DFT results

tetragonal cobalt(II) selenide (CoSe) (P42/mmc) was studied in DFT-HSE06, where its calculated bandgap equals 0.00 eV.
monoclinic ordered In3P0.5Sb1.5Bi (Cm) (+2% uniaxial deformation along [001]) was studied in rev-vdW-DF2, where its electronic density of states near the Fermi level (within about 0.4 eV) equals 0.112 states/eV per atom.
monoclinic C3HClTe3 (P21/c) was studied in r²SCAN+D3(BJ), where its electron effective mass equals 1.37 m_0.
rhombohedral In7P4Sb3 (R3m) was studied in DFT-r2SCAN, where its crystallographic density D_x equals 5.175 g/cm3, its average nearest-neighbor distance equals 2.627 Å, its lattice constant a equals 4.369 Å, its length of lattice vector c equals 75.28 Å and its average nearest-neighbor distance at the 4-coordinate In site equals 2.684 Å.
monoclinic F2H4K3Tl3 (C2) (using the Cs3K3H4F2 cell parameters) was studied in DFT-HSE06, where its electron effective mass equals 0.63 m_0.
hexagonal ordered Ge0.75Si0.25C (P-6m2) (+2% uniaxial deformation along [11-20]) was studied in rev-vdW-DF2, where its harmonic average of the effective mass of holes over crystal directions equals 0.596 m_0, its energy relative to the unstrained structure equals 7.434 meV atom⁻¹ and its σ (uniaxial, tension positive) equals 7.832 GPa.
Within DFT-r2SCAN, orthorhombic FeMnNb (Imma) (+2% uniaxial deformation along [100]) is found to have a lattice constant a of 4.765 Å, a lattice constant b of 4.838 Å, a length of lattice vector c of 6.646 Å, a crystallographic density D_x of 8.830 g/cm3, an average nearest-neighbor distance of 2.499 Å and a shortest bond length from Mn to its first coordination sphere of 2.376 Å.
trigonal BrClH2O2PbSr (P3m1) was studied in GLLB-SC, where its electron effective mass equals 0.61 m_0.
Within QSGW, trigonal GaO3Si (P-31m) is found to have a calculated bandgap of 7.35 eV.
Within DFT-r2SCAN, rhombohedral Cd3PbS3Se (R3m) is found to have a heat of formation of -0.68 eV/atom.
trigonal OSc2 (P-3m1) was studied in DFT-HSE06 (remark: doubtful: it includes the strain energy of another functional's geometry), where its heat of formation equals -2.01 eV/atom.
Within DFT-PBEsol, tetragonal Co2SnZr2 (P4/mbm) (ε = +3% along [001], all other strain components zero) is found to have an electronic density of states near the Fermi level (within about 0.2 eV) of 0.928 states/eV per atom, an energy relative to the unstrained structure of 9.070 meV atom⁻¹ and a σ (uniaxial, tension positive) of 5.685 GPa.
monoclinic Mg3N4W (C2/m) was studied in DFT-HSE06, where its calculated lowest direct bandgap equals 3.726 eV and its harmonic average of the effective mass of holes over crystal directions equals 0.784 m_0.
Within DFT-PBEsol, monoclinic lithium chromium oxide (LiCrO2) (C2/m) is found to have an average nearest-neighbor distance at the 2-coordinate Li site of 2.058 Å.
Within PET-MAD-S 1.6 (machine-learned potential), rhombohedral La4Pb3 (R-3) is found to have a bulk elastic modulus of 46 GPa.
orthorhombic Co3Fe5Ti (Imm2) was studied in DFT-r2SCAN (remark: doubtful), where its total magnetic moment per atom equals 1.97 μB per atom.
Within DFT-r2SCAN, orthorhombic Ir3O8Si (Immm) is found to have an electronic density of states near the Fermi level (within about 0.4 eV) of 0.389 states/eV per atom.
pyrite-type nickel(II) fluoride (tetrahedral spin order) was studied in WC, where its maximum site-projected spin moment equals 1.618 Bohr magnetons and its magnetic energy difference E − E(FM start) equals -38.29 meV per Ni atom. Measurements on NiF2 (tetragonal, P42/mnm) find an ordered moment of 2 μB (for Ni, 23 K).
Within DFT-HSE06, tetragonal MnSnTe4Tl2 (I-42m) (biaxially strained by +1% in the (001) plane) is found to have a maximum site-projected spin moment of 4.482 Bohr magnetons.
tetragonal Au2BeF4 (I-42m) was studied in DFT-r2SCAN, where its heat of formation equals -1.68 eV/atom.
orthorhombic IrMgSn2 (Cmcm) (+1.5% uniaxial deformation along [001]) was studied in DFT-r2SCAN, where its longest Ir–X distance (X = first-shell neighbor) equals 2.919 Å and its average lateral strain equals -0.463 %.
Within vdW-DF3-opt2, trigonal AlAu6La2 (P-3m1) is found to have a heat of formation of -0.72 eV/atom.
Within DFT-PBEsol, orthorhombic Ag5Cu3 (Amm2) (-1.6% uniaxial deformation along [010]) is found to have an atomic volume of 14.6 Å3/atom.
Within GLLB-SC, trigonal AlFeH6Na (P312) is found to have an electron effective mass of 1.14 m_0.